## bare Ru(0001) versus methylated amorphous SiO2 (a model of SiOCH), with 2.8 Si-CH3 and 1.4 OH per nm², initial uptake of RuO4 after the inhibitor butanal (100 Pa; a layer with a one-molecule gap in each cell wherever it stays), precursor at 10 Pa
transition-state theory on rev-vdW-DF2//r²SCAN+rVV10 (no better than guessing on published processes) results
remark: this method missed its lab check on sticking probabilities; first steps on ideal surfaces, not a film's selectivity; one patch of a glass that a learned potential made; the slab may have a lower form; this approach missed its lab check on selectivity; uptake on Ru(0001) may be too high; uptake on SiOCH may be too low
log10[uptake rate on Ru(0001) / uptake rate on SiOCH] at 150 °C: 13.8
log10[uptake rate on Ru(0001) / uptake rate on SiOCH] at 250 °C: 11.9
log10[uptake rate on Ru(0001) / uptake rate on SiOCH] at 350 °C: 10.6